First-principles data

revTPSS run on As₂Ga₃Sb (space group I-4m2, #119) (remark: doubtful: it includes the strain energy of another functional's geometry) finished: formation energy = -0.2 eV/atom